Calculations on the gas-phase reaction Al(CH3CH(CH2)CH3)Br2 → Al(CH3CH(CH2)CH3)Br + Br with a collision-limit estimate on CCSD(T)//PBE0-D3(BJ) with Lindemann falloff (remark: not checked against measurements) yield a log10 of an upper bound on the rate constant in s⁻¹ (300 °C, in 100 Pa of N2) of -22.0.
Calculations on the gas-phase reaction MoOBr4 → MoBr4 + O with a collision-limit estimate on PBE0-D3(BJ) with Lindemann falloff (remark: not checked against measurements) yield a log10 of an upper bound on the rate constant in s⁻¹ (300 °C, in 100 Pa of N2) of -21.7.